Formula & Theory & Remark & Result \\
\hline
R-3m SrCeN2(10-14) on P63mc AlN(11-20) & r²SCAN+rVV10 with HSE06 band edges & - & VBO (SrCeN$_2$ relative to AlN) 0.104 eV; CBO (SrCeN$_2$ relative to AlN) -3.57 eV \\
hexagonal SrIn$_2$P$_2$(0001) with an InSe(0001) [P6$_3$/mmc] overlayer, fit 2 & r²SCAN+rVV10 with HSE06 band edges & - & VBO (InSe relative to SrIn$_2$P$_2$) -0.588 eV; CBO (InSe relative to SrIn$_2$P$_2$) -0.468 eV \\
rhombohedral BaNiF$_6$(10-10) with a tetragonal ZnP$_2$(001) overlayer & r²SCAN+rVV10 with HSE06 band edges & - & VBO (ZnP$_2$ relative to BaNiF$_6$) 2.88 eV; CBO (ZnP$_2$ relative to BaNiF$_6$) 1.02 eV \\
cubic Si(100) with an orthorhombic Bi$_2$SiO$_5$(100) overlayer & r²SCAN+rVV10 with HSE06 band edges & - & VBO (Bi$_2$SiO$_5$ relative to Si) -1.65 eV; CBO (Bi$_2$SiO$_5$ relative to Si) 0.972 eV \\
trigonal ZrS$_2$(0001) with a tetragonal Rb$_2$CaH$_4$(001) overlayer & r²SCAN+rVV10 with HSE06 band edges & - & VBO (Rb$_2$CaH$_4$ relative to ZrS$_2$) 0.925 eV; CBO (Rb$_2$CaH$_4$ relative to ZrS$_2$) 3.68 eV \\
I4/mmm Dy2O2Te(103) on C2/c MgGeO3(110) & r²SCAN+rVV10 with HSE06 band edges & 4f levels left out & VBO (Dy$_2$O$_2$Te relative to MgGeO$_3$) 3.47 eV; CBO (Dy$_2$O$_2$Te relative to MgGeO$_3$) 0.556 eV \\
rhombohedral Al$_2$O$_3$(01-12) with a cubic K$_2$Pt(110) overlayer, fit 3 & r²SCAN+rVV10 with HSE06 band edges & - & VBO (K$_2$Pt relative to Al$_2$O$_3$) 3.08 eV; CBO (K$_2$Pt relative to Al$_2$O$_3$) -3.29 eV \\
hexagonal InGaO$_3$(0001) with a cubic K$_2$SiF$_6$(111) overlayer & r²SCAN+rVV10 with HSE06 band edges & - & VBO (K$_2$SiF$_6$ relative to InGaO$_3$) -2.01 eV; CBO (K$_2$SiF$_6$ relative to InGaO$_3$) 4.90 eV \\
monoclinic Te$_2$O$_5$(001) with a cubic AlP(110) overlayer & r²SCAN+rVV10 with HSE06 band edges & - & VBO (AlP relative to Te$_2$O$_5$) 2.42 eV; CBO (AlP relative to Te$_2$O$_5$) 1.35 eV \\
rhombohedral Al$_6$Ge$_5$(10-11) with a trigonal GeO$_2$(10-10) overlayer & r²SCAN+rVV10 with HSE06 band edges & - & VBO (GeO$_2$ relative to Al$_6$Ge$_5$) -4.42 eV; CBO (GeO$_2$ relative to Al$_6$Ge$_5$) 0.200 eV \\
orthorhombic CaSc$_2$O$_4$(100) with a tetragonal Cu$_2$CdSiTe$_4$(103) overlayer & r²SCAN+rVV10 with HSE06 band edges & - & VBO (Cu$_2$CdSiTe$_4$ relative to CaSc$_2$O$_4$) 1.62 eV; CBO (Cu$_2$CdSiTe$_4$ relative to CaSc$_2$O$_4$) -2.43 eV \\
cubic Si(110) with a rhombohedral MgTiO$_3$(01-12) overlayer, fit 2 & r²SCAN+rVV10 with HSE06 band edges & - & VBO (MgTiO$_3$ relative to Si) -4.01 eV; CBO (MgTiO$_3$ relative to Si) 0.141 eV \\